1. F-covered NiAl(110) at a coverage of 17.3 F atoms/nm², starting from the clean surface, periodic surface cell, 0.92 nm² in area: r2SCAN+rVV10 (remark: a rebuilt layer, which a real surface needn't reach) mean Bader charge before the modification (lifted surface Al bonded to 3 F of the added atoms) 1.76 e, mean Bader charge after the modification (lifted surface Al bonded to 3 F of the added atoms) 2.28 e, mean length of the intact back bonds to Ni before the modification (lifted surface Al bonded to 3 F of the added atoms) 2.431 Å, mean length of the intact back bonds to Ni after the modification (lifted surface Al bonded to 3 F of the added atoms) 2.497 Å
2. gallium arsenide (GaAs) [No. 216], ordered alloy with Al substituting for 1 of 8 Ga atoms, electrically neutral F-43m cell of Ga₇AlAs₈, shear loading along [11-2] on (111), fully relaxed apart from the imposed shear: DFT (PBEsol) true shear stress (at 21% shear strain) 4.69 GPa, true shear stress (at 24.5% shear strain) 4.92 GPa, true shear stress (at 28% shear strain) 5.00 GPa, true shear stress (at 31.5% shear strain) 4.87 GPa
3. clean β-Mo₂N-structure W₂N(001), tetragonal phase, ordered monolayer of the phosphonic acid C6H7O3P (R-PO(OH)2 → RPO3H* + ½ H2, R = phenyl), areal density 3.64 nm⁻², 2-molecule supercell: BEEF-vdW on rev-vdW-DF2 geometries (remark: not checked against measurements) work function of the uncoated surface 4.18 eV
4. ordered Hf₀.₅Zr₀.₅O₂ [No. 7], N-C pair (N_O–C_O), polar orthorhombic phase, Hf and Zr in alternate (001) planes, charge 0, spin 1/2, on the O site with 2 Hf and 2 Zr at a mean 2.19 Å and the O site with 2 Hf and 2 Zr at a mean 2.19 Å, about C1 symmetry, nucleus: Hf with 6 O at 2.02 to 2.26 Å and 1 N at 2.56 Å, 3.6 Å from the atom with the most spin: DD-PBE0 on HSE06 geometries (remark: the isotropic part lacks core polarization) isotropic ¹⁷⁷Hf hyperfine coupling a 29.4 MHz, axial ¹⁷⁷Hf hyperfine coupling b (A∥ = a + 2b) 2.79 MHz
5. θ-alumina [No. 12], vacancy-Ga pair (V_O–Ga_Al), charge -1, spin 1/2, on the Al site with 4 O at a mean 1.77 Å and the O site with 3 Al at a mean 1.79 Å, about C1 symmetry, nucleus: O with 3 Al at 1.75 to 1.86 Å, 3.37 Å from the atom with the most spin: PBEsol on HSE06 geometries isotropic ¹⁷O hyperfine coupling a -41.4 MHz, axial ¹⁷O hyperfine coupling b (A∥ = a + 2b) -2.01 MHz, quadrupole coupling eQVzz/h of ¹⁷O 3.89 MHz, net spin on the atom (in its Voronoi cell) 0.023 electrons
6. silicon carbide (SiC) [No. 216], Si_C at the Si core of the 90° Shockley partial dislocation, Burgers vector 1/6⟨112⟩, line along ⟨110⟩, glide plane (111), core structure: glide set, with the double-period reconstruction, one defect per 12.3 Å of line: HSE06 on r2SCAN geometries (remark: the same calculation in r2SCAN missed its lab check in Si) binding energy to the dislocation (positive if they attract, charge 0) 2.34 eV
7. α-cristobalite SiO₂(101) slab bearing 4.9 single silanols (≡Si-OH) per square nanometer of surface, band of the rock of CH3 bonded to Si (the highest in wavenumber of 3 such; 3 modes per cell) at the reacting site before the step O-SiMe3* + WF6 → O-WF5* + SiMe3F (earlier: SiMe3(NMe2) binds at O-H and loses NMe2 as HNMe2), computational cell 1.6 nm² in area: r2SCAN+rVV10 (remark: such values missed their lab check in r2SCAN+rVV10) harmonic wavenumber (intensity-weighted mean) 857 cm-1, harmonic wavenumber with D in place of H 752 cm-1
8. reaction RhCp(CO)2* → Rh(CO)2* + (Cp)* on Rh(211) precovered with 7.3 CO per nm², slab area 1.78 × 10⁻¹⁴ cm² per cell: optB88-vdW//rev-vdW-DF2 (remark: the same calculation in rev-vdW-DF2 missed its lab check on clean surfaces' barriers; the barrier may be too high, as the path starts above the reactants' lowest state; the clean surface's value is doubtful) energy of the transition state less that on the clean surface, both relative to the gas 1.86 eV
9. amorphous In-Ga-Zn-O (In:Ga:Zn = 2:1:3), In atom (neighbours O at 2.13, 2.19, 2.19, 2.22 and 2.23 Å; H at 1.97 Å; nearest metal Zn at 2.96 Å; 1.97 Å from the defect) at an O vacancy holding one H (charge +1; as H on metal; the missing O was bonded to 4 In; nearest metals In at 2.1 Å, In at 2.2 Å, In at 2.4 Å, In at 2.7 Å and Zn at 3.0 Å): DFT (r2SCAN) (remark: not checked against measurements; a learned potential made the glass; without the cell's charged background, about 0.2 eV higher per unit of positive charge; with the core hole its sign may differ) initial-state In 1s binding-energy shift (relative to its element's mean in the defect-free film) -0.04 eV, initial-state In 1s binding-energy shift (relative to the same atom without the defect) 0.34 eV
10. β-gallium oxide, Zn-Ti pair (Zn_Ga–Ti_Ga), charge +1, spin 1/2, on the Ga site with 4 O at a mean 1.84 Å and the Ga site with 6 O at a mean 2.00 Å, about C1 symmetry, nucleus: O with 2 Ga at 1.91 to 2.04 Å and 1 Zn at 1.99 Å, with the most spin: PBEsol on HSE06 geometries isotropic ¹⁷O hyperfine coupling a -34.2 MHz, axial ¹⁷O hyperfine coupling b (A∥ = a + 2b) -77.8 MHz, quadrupole coupling eQVzz/h of ¹⁷O -4.57 MHz, net spin on the atom (in its Voronoi cell) 0.506 electrons
11. hydroxylated wurtzite ZnO(0001) (5.6 bridging OH/nm²), band of the Zn-O stretch of OH bonded to Hf and Zn (mixed with the Zn-O stretch of O bonded to Hf and Zn; one mode per cell) at the reacting site after the step O-H* + HfCl4 → O-HfCl3* + HCl, computational cell 1.1 nm² in area: r2SCAN+rVV10 (remark: the slab has an unscreened polarization field; the product may have lower forms) mean length of the stretching bonds 1.971 Å, Cartesian force constant between the bond's two atoms (along the bond) 5.5 eV/Å², share of the named motion in the band 78 %
12. SiHI₃* dissociation to SiHI₂* + I* over Si-terminated HfSi(210) (lattice constants b < c < a): harmonic transition-state theory on r2SCAN+rVV10//rev-vdW-DF2 (remark: the same calculation in rev-vdW-DF2 missed its lab check on barriers; it probably has a faster way to split; further bonds break past the saddle) log10 of the reaction probability per collision from the gas (300 °C) 0.0